DFT results

HSE06-D3//r²SCAN+rVV10 gives EtSH adsorbed on Si(111), with one CH3 on each top Si atom (coverage 0.87 per nm², intact) (remark: not checked against measurements) an adsorption energy, defined as E(adsorbate/surface) − E(surface) − E(free adsorbate) of -0.28 eV. LDA gives the WSe₂/H-WSTe heterobilayer (AbA CbC stacking, Janus layer S–W–Te, all listed bottom to top) (stacking written from the bottom layer up, anion sites capitalized, lattice mismatch fully accommodated by strain) (remark: not checked against measurements) a stacking energy relative to AbA BaB of 20.73 meV per unit cell, an interlayer distance between facing atomic planes of 3.011 Å, an electrostatic potential step Δφ across the slab (vacuum above minus below) of 1271.7 mV, an interlayer shear phonon frequency with the layers treated as rigid of 13.0 1/cm and a rigid-layer breathing mode frequency of 22.8 1/cm. LAK on r²SCAN geometries gives an O atom (bonded to 1 In and 3 Zn at 1.95 to 2.12 Å) in a-InGaZnO₄ (cooling rate 270 K/ps) (pristine, quenched model 7) (remark: such values missed their lab check; a learned potential made the glass) a NQCC C_Q for ¹⁷O of 3.51 MHz. HSE06 gives a Si dangling bond (backed by three Si) with added OH near the interface of HfO2 on Si(001) (0.7 Å into the Si from interface 2, the lower (001) face of Si against HfO2) (remark: one site in one model; the site was built around H, so may be tight; a lower structure may be missing; the passivant also bonds to other atoms; a nearby site is lower; a lower state of another sort isn't counted; not checked against measurements) a passivation reaction energy (negative if exothermic) exchanging atoms with O2 molecules and H2 molecules (Fermi level at mid-gap of Si) of -4.61 eV and a defect passivation energy with H₂O as the reactant and 1/2 H₂ as the byproduct (Fermi energy at the center of the silicon bandgap, negative if exothermic) of -1.99 eV. GGA-PBEsol predicts that wurtzite ZnO alloyed with Mg at 50% of the cation sites ((0001) growth plane, -3% biaxial strain, disorder represented by a single quasi-random Zn₂₄Mg₂₄O₄₈ supercell) (remark: not checked against measurements) has a unit-cell parameter a of 3.157 Å and a unit-cell dimension along the c axis of 5.313 Å. LC-ωPBE-D3(BJ)/SMD//B3LYP-D4 with no outer waters predicts that the aqueous conversion of [Sb(SO4)(OH)(H2O)2] (seesaw, singlet, ligand bound by 1 sulfuryl O) to [Sb(HSO4)(OH)2(H2O)] (seesaw, singlet, ligand bound by 1 sulfuryl O, protonated at sulfuryl O) (balanced by liquid water; ligand, in any protonation state: sulfate) (remark: not checked against measurements) has a standard Gibbs energy change at 25 °C of -3.4 kJ mol⁻¹. HSE06 on r²SCAN geometries gives an O atom (bonded to 2 In and 1 Ga; 2.77 Å from the defect) at interstitial H (charge -1; as H on metal; nearest metals Ga at 1.8 Å, In at 1.8 Å, Zn at 2.5 Å, In at 2.8 Å and Ga at 2.8 Å) in a-In–Ga–Zn–O with cation ratio In:Ga:Zn = 4:2:3 (remark: such values missed their lab check; a learned potential made the glass; usually not the lowest form at this charge) a NQCC C_Q for ¹⁷O of 6.52 MHz. HSE06 gives a Si vacancy with added 4 H near the interface of SiO2 on Si(001) (model 3) (at a depth of 3.4 Å in the Si from interface 1) (remark: one site in one model; shallow levels aren't counted) an equilibrium charge state for any Fermi level position in the Si gap of 0.00 e. optB88-vdW//rev-vdW-DF2 predicts that the reaction SiN(CH3)2* + H* → HN(CH3)2* + Si* on Si-terminated tetragonal MoSi2(112) (remark: not checked against measurements) has a Δ_rE for separately adsorbed species of 0.01 eV. PBE0-D3(BJ)//ωB97X-D3(BJ) predicts that the gas-phase dissociative ionization e⁻ + Rh(chd) → Rh + chd⁺ + 2 e⁻ (chd: 1,3-cyclohexadiene) (remark: not checked against measurements; a ground state's spin is unsure; an atom's spin-orbit lowering may be too small) has a thermodynamic threshold energy at 0 K of 9.76 eV. rev-vdW-DF2 predicts that BHCl2 adsorbed on W(110) (remark: this method missed its lab check) has an energy of adsorption (negative = exothermic) of -2.47 eV and a formation energy referenced to gas-phase HCl, BH₃ and H₂ of -4.25 eV. r²SCAN predicts that an interstitial Cd solute atom in hydrogen-containing amorphous silicon nitride (SiN:H, 20% H) (midgap Fermi level) (remark: not checked against measurements; the glass is a bond-switching model; no lower charge was tried) has a q of the most stable charge state of 0.00 e. RPBE//r²SCAN+rVV10 gives the reaction 1/2 O2(g) → O(surface) on initially bare Ru(10-10), after adsorbing 4.4 O per nm² (0.92 nm² cell) (remark: r2SCAN+rVV10 missed its lab check; r2SCAN+rVV10's magnetism here may be an artefact) a mean ΔE_rxn from zero up to this coverage of -2.43 eV and a mean energy of reaction for raising the coverage from 2.2 per nm² to this value of -2.44 eV. B3LYP-D4/C-PCM gives intermediate INT1 of aqueous-phase Si–N bond scission by NH₂O⁻ in the Si3N4 model cluster SiF₃-NHSiH₃ (3 further explicit waters, etchant at 1 mol/L, associative path; at this point: adduct) an internuclear distance of the scissile Si–N bond to the leaving group of 1.706 Å. LDA predicts that rock salt-type GaN:Y (16.7% of cations) (relaxed lattice parameters and positions (zero stress), one Ga₄₀Y₈N₄₈ SQS, no configurational averaging) (remark: not checked against measurements) has a unit-cell parameter a of 4.382 Å. scalar-relativistic r²SCAN predicts that an isolated system of one neutral beryllium atom and one neutral osmium atom (spin-polarized (unrestricted), lowest state found) (remark: spin-contaminated, so the true ground state's may differ) has a N↑ − N↓ at 1.4 Å separation of 2, a N↑ − N↓ at 1.5 Å separation of 2, a N↑ − N↓ at 1.6 Å separation of 2 and a N↑ − N↓ at 1.8 Å separation of 2. ωB97M-V//r²SCAN+rVV10 predicts that the etch step (*NH)2(*O)SiF + HF(g) + HF(g) → (*NH)(*O)SiF2···*NH2 + HF(g) (HF adding across the Si-N back bond, with a second HF as the proton's relay; NH in place of two of the site's O neighbours) on silanol-terminated alpha-cristobalite SiO₂ (101) surface, 4.9 OH nm⁻², all single silanols (periodic surface cell, 1.63 nm² in area) (remark: r2SCAN+rVV10 missed its lab check on barriers; a higher saddle may lie on the way; the saddle covers only a later part of the step; the saddle covers only part of the step) has a barrier for the reverse step, starting from the adsorbed products of 0.41 eV. CCSD(T)//ωB97X-D3(BJ) predicts that the gas-phase dissociative ionization e⁻ + AlMe2Br → AlMeBr + CH3⁺ + 2 e⁻ (remark: not checked against measurements) has a thermodynamic threshold energy at 0 K of 13.33 eV. ωB97M-V/C-PCM//B3LYP-D4 gives the aqueous cleavage of the Si-Cl bond of Si(SiH3)3-Cl (a cluster model of silicon after a halogen's etch) by water (helped by F⁻) (extra explicit H2O: 3, etchant: 1 mol/L, pathway: direct, no adduct) (remark: this method missed its lab check) a relative Gibbs energy of the pre-reactive complex (25 °C, separated reactants as zero) of 27.4 kJ mol⁻¹ and a G_rel of the product complex (25 °C, reference: infinitely separated reactants) of -26.0 kJ mol⁻¹. r²SCAN+rVV10 gives perovskite BaTiO₃:Zr (6 Zr_Ti per 8 f.u.) (stress-free P4mm structure, one SQS configuration) (remark: not checked against measurements; its symmetry isn't settled) a max. O displacement from ideal site of 0.11 Å. HISS gives a v_{Hf} center in baddeleyite-type hafnium oxide (net magnetization 1 μB (q = -1), 0 μB (q = -2), metastable geometry for q = -1) (remark: one charge is never the lowest (negative U); such values missed their lab check) a PL band width W(0 K) for electron capture by the -1 state of 0.61 eV. LAK on r²SCAN geometries gives a Ga atom (neighbours O at 1.83, 1.83, 1.88 and 1.89 Å; nearest metal Zn at 2.79 Å; 4.19 Å from the defect) at an O vacancy (charge +1; the missing O was bonded to 2 In and 1 Ga; nearest metals Ga at 1.6 Å, In at 2.5 Å, In at 2.6 Å, Zn at 2.9 Å and Ga at 2.9 Å) in amorphous In-Ga-Zn oxide (In:Ga:Zn = 2:3:1) (remark: not checked against measurements; a learned potential made the glass; the isotropic part lacks core polarization; this form is never the stable one in HSE06) an isotropic hyperfine parameter for ⁶⁹Ga of 116 MHz, a ⁶⁹Ga hyperfine tensor principal component with the smallest absolute value of 111 MHz, an intermediate-magnitude ⁶⁹Ga A-tensor principal component of 112 MHz and a ⁶⁹Ga hyperfine tensor eigenvalue of greatest magnitude of 125 MHz. r²SCAN gives interstitial H in amorphous In-Ga-Zn oxide (In:Ga:Zn = 1:2:1) (charge 0, with H bonded to Zn at 1.69 Å, and 2.30 Å from the nearest O) (remark: a learned potential made the glass) a Bader atomic charge of H of -0.10 e. transition-state theory on ωB97M-V//r²SCAN+rVV10 gives the reaction MoOF3* + H2 → MoHF3(OH)* on a-TiO₂ (4.1 OH/nm²) bearing O-MoOF₃* from O-H* + MoOF₄ → O-MoOF₃* + HF (supercell area 1.46 nm², p_gas = 10 Pa) (remark: not checked against measurements; one patch of a glass that a learned potential made; the reference surface relaxed to a lower form; with estimated vibrations) a log10 of the forward rate constant from the adsorbed state (s⁻¹) at 250 °C of -7.5.